Sr2ZnNi2P4O16 in P1 was studied in r2SCAN+U, where its elastic constant (C11) equals 130 GPa, its elastic constant (C12) equals 53.5 GPa, its elastic constant (C13) equals 44.1 GPa, its elastic constant (C22) equals 107 GPa, its elastic constant (C23) equals 56.9 GPa and its elastic constant (C33) equals 121 GPa.
Within r2SCAN, Rh2Ni2TiHf2As4 in Pm is found to have an elastic constant (C44) of 76.7 GPa, an elastic constant (C55) of 66.1 GPa, an elastic constant (C66) of 69.2 GPa, an elastic constant (C15) of -15.3 GPa, an elastic constant (C25) of 1.0 GPa and an elastic constant (C35) of -12.5 GPa.